Calculations on a neutral tellurium-on-manganese antisite in a sheet of tantalum manganese telluride TaMnTe2 (32-atom cell) with PBEsol yield a thickness excluding van der Waals radii of 4.878 angstrom and a maximum host-atom displacement of 0.769 angstrom.

With HSE06+D3, we obtain for a nanosheet of HfSHBr (space group No. 160) (2 layers) a thickness excluding van der Waals radii of 10.34 angstrom and an avg. interlayer spacing of 6.849 angstrom.

Calculations on iodine on the tellurium site (next to 3 Cu and 2 Ti) in a sheet of copper titanium telluride Cu2TiTe3 (8.33% I) with r2SCAN yield a thickness excluding van der Waals radii of 3.770 angstrom, a ⟨dNN⟩ (dopant site, 5-fold coordination) of 2.852 angstrom and a per-atom area change ΔA/A0 of 0.654 %.

With r2SCAN, we obtain for tin on the gallium site in a sheet of nickel gallium telluride Ni3GaTe2 (11.1% Sn) a thickness excluding van der Waals radii of 4.984 angstrom, a ⟨dNN⟩ (dopant site, 3-fold coordination) of 2.404 angstrom and a per-atom area change ΔA/A0 of 1.095 %.

Calculations on a nanosheet of LiH2N (space group No. 15) (2 layers) with HSE06+D3 yield a thickness excluding van der Waals radii of 8.607 angstrom and an avg. interlayer spacing of 5.217 angstrom.

With HSE06, we obtain for a neutral tellurium-on-sulfur antisite in a sheet of InGaSTe (36-atom cell) a thickness excluding van der Waals radii of 5.485 angstrom, a mean outward relaxation of the nearest neighbours around the defect of 0.055 angstrom and a maximum host-atom displacement of 0.079 angstrom.

Calculations on a neutral sulfur-on-bromine antisite in a sheet of ZrS2Br2 (30-atom cell) with HSE06 yield a thickness excluding van der Waals radii of 3.983 angstrom, a mean outward relaxation of the nearest neighbours around the defect of -0.223 angstrom and a maximum host-atom displacement of 0.381 angstrom.

Calculations on a neutral selenium vacancy defect (site 1 of 5) in a sheet of InGa5TeSe5 (36-atom cell) with r2SCAN yield a thickness excluding van der Waals radii of 5.246 angstrom, a mean outward relaxation of the nearest neighbours around the defect of -0.295 angstrom and a maximum host-atom displacement of 0.692 angstrom.

With r2SCAN, we obtain for chlorine on the selenium site in a sheet of platinum diselenide (7.14% Cl) a thickness excluding van der Waals radii of 2.711 angstrom, a ⟨dNN⟩ (dopant site, 3-fold coordination) of 2.584 angstrom and a per-atom area change ΔA/A0 of -0.121 %.

With PBEsol, we obtain for a neutral titanium vacancy defect in a sheet of titanium manganese telluride Ti2MnTe6 (27-atom cell) a thickness excluding van der Waals radii of 3.626 angstrom, a mean outward relaxation of the nearest neighbours around the defect of -0.132 angstrom and a maximum host-atom displacement of 0.480 angstrom.

Calculations on a neutral tin vacancy defect in a sheet of zirconium titanium tin selenide ZrTi2Sn2Se10 (30-atom cell) with r2SCAN yield a thickness excluding van der Waals radii of 3.501 angstrom.

With HSE06, we obtain for a neutral selenium vacancy defect (4-fold site) in a sheet of scandium selenide ScSe2 (36-atom cell) a thickness excluding van der Waals radii of 3.357 angstrom and a maximum host-atom displacement of 1.141 angstrom.

Calculations on lead on the antimony site in a sheet of antimony telluride (25% Pb) with r2SCAN yield a thickness excluding van der Waals radii of 7.686 angstrom, a ⟨dNN⟩ (dopant site, 6-fold coordination) of 3.226 angstrom and a per-atom area change ΔA/A0 of -0.910 %.

Calculations on a neutral magnesium-on-chlorine antisite (next to 2 Mg and 1 Mn) in a sheet of magnesium manganese chloride Mg2MnCl6 (27-atom cell) with HSE06 yield a thickness excluding van der Waals radii of 4.188 angstrom, a mean outward relaxation of the nearest neighbours around the defect of -0.088 angstrom and a maximum host-atom displacement of 0.292 angstrom.

Calculations on a neutral oxygen vacancy defect (2-fold site) in a sheet of hafnium molybdate (33-atom cell) with r2SCAN yield a thickness excluding van der Waals radii of 6.873 angstrom and a maximum host-atom displacement of 0.988 angstrom.

Calculations on a neutral Se vacancy (next to 2 Cr and 1 Mn) in a sheet of CrMnSe4 (36-atom cell) with r2SCAN yield a thickness excluding van der Waals radii of 3.040 angstrom, a mean outward relaxation of the nearest neighbours around the defect of 0.222 angstrom and a maximum host-atom displacement of 0.223 angstrom.

Calculations on a neutral molybdenum vacancy defect (next to 1 S and 5 Se) in a sheet of Mo3S2Se4 (27-atom cell) with HSE06 yield a thickness excluding van der Waals radii of 3.478 angstrom, a mean outward relaxation of the nearest neighbours around the defect of -0.114 angstrom and a maximum host-atom displacement of 0.333 angstrom.

With HSE06, we obtain for a neutral sulfur-on-bismuth antisite (3-fold site) in a sheet of Bi2Sb2S3Se3 (30-atom cell) a thickness excluding van der Waals radii of 5.931 angstrom, a mean outward relaxation of the nearest neighbours around the defect of 0.015 angstrom and a maximum host-atom displacement of 0.919 angstrom.

With HSE06, we obtain for a neutral palladium-on-tellurium antisite in a sheet of PtPd2Te3Se3 (36-atom cell) a thickness excluding van der Waals radii of 2.775 angstrom, a mean outward relaxation of the nearest neighbours around the defect of 0.009 angstrom and a maximum host-atom displacement of 0.113 angstrom.

With HSE06, we obtain for a neutral Se vacancy (next to 3 Al) in a sheet of InAlSe3 (45-atom cell) a thickness excluding van der Waals radii of 6.469 angstrom, a mean outward relaxation of the nearest neighbours around the defect of -0.144 angstrom and a maximum host-atom displacement of 0.165 angstrom.

With r2SCAN, we obtain for a neutral Pt-on-Se antisite (next to 2 Pt and 1 Te) in a sheet of PtTeSe4 (36-atom cell) a thickness excluding van der Waals radii of 3.185 angstrom, a mean outward relaxation of the nearest neighbours around the defect of -0.034 angstrom and a maximum host-atom displacement of 0.287 angstrom.

With PBEsol, we obtain for a neutral selenium-on-silver antisite in a sheet of AgSeO3 (20-atom cell) a thickness excluding van der Waals radii of 5.816 angstrom, a mean outward relaxation of the nearest neighbours around the defect of -0.332 angstrom and a maximum host-atom displacement of 1.428 angstrom.

Calculations on a nanosheet of CeH2P2O6 (space group No. 164) (1 layer) with r²SCAN+D3(BJ) yield a thickness excluding van der Waals radii of 6.212 angstrom and a length of lattice vector a of 5.715 angstrom.

With r2SCAN, we obtain for a neutral astatine-on-cadmium antisite in a sheet of CdAt2 (36-atom cell) a thickness excluding van der Waals radii of 3.850 angstrom, a mean outward relaxation of the nearest neighbours around the defect of 0.336 angstrom and a maximum host-atom displacement of 0.344 angstrom.